Calculated properties

| Compound | Space group | Functional | Mixing energy relative to HfZrSSe<sub>3</sub> and HfTiSSe<sub>3</sub> in the C2/m structure [meV per atom] |
|---|---|---|---|
| Hf<sub>2</sub>S<sub>2</sub>Se<sub>6</sub>TiZr | Cm, no. 8 | r²SCAN+D3(BJ) | 3.784 |